Calculated properties

r²SCAN+rVV10 predicts that TlPuS2 (P63/mmc) has a mean Bader charge (Tl) of 0.60 e, a mean Bader charge (Pu) of 1.81 e and a mean Bader charge (S) of -1.20 e.